Computed values

Si<sub>2</sub>H<sub>6</sub>(a) → SiH<sub>3</sub>SiH<sub>2</sub>(a) + H(a) on the Mo(110) surface with a preadsorbed chlorine density of 5.3 atoms/nm², 1.12 nm² cell by harmonic transition-state theory on r2SCAN+rVV10//rev-vdW-DF2 (remark: the same calculation in rev-vdW-DF2 missed its lab check on clean surfaces' barriers) -> log10 of the probability of reaction per impinging gas molecule at 300 °C, provided the layer does not block it 0.0
reaction Ru(acac)2(CO)2* → Ru(acac)2(CO)* + CO* on Ru(0001) precovered with 5.0 H per nm², 1.59 nm² cell, acac: acetylacetonate by harmonic transition-state theory on RPBE//rev-vdW-DF2 (remark: the search may have missed a lower arrangement of the layer; any barrier to entering the layer is left out; may be too fast, as any rise to the separated fragments isn't counted) -> log10 of the probability of reaction per impinging gas molecule at 300 °C, provided the layer does not block it -15.5
reaction Cu(acac)2* → Cu(CH3C(O)CHC(CH2)O)(acac)* + H* on Al-terminated θ-CuAl2(001) precovered with 1.1 acac per nm², 1.83 nm² cell, acac: acetylacetonate by harmonic transition-state theory on rev-vdW-DF2 (remark: this method missed its lab check on clean surfaces' barriers; may be too fast, as any rise to the separated fragments isn't counted) -> log10 of the probability of reaction per impinging gas molecule at 300 °C, provided the layer does not block it 0.0
reaction Rh(C2H4)2(Cp)* → Rh(C2H4)(Cp)* + C2H4* on Rh(111) precovered with 10.2 O per nm², 1.57 nm² cell by harmonic transition-state theory on r2SCAN+rVV10//rev-vdW-DF2 (remark: the same calculation in rev-vdW-DF2 missed its lab check on clean surfaces' barriers; any barrier to entering the layer is left out; the slab's lower magnetic state isn't used; may be too fast, as any rise to the separated fragments isn't counted) -> log10 of the probability of reaction per impinging gas molecule at 300 °C, provided the layer does not block it 0.0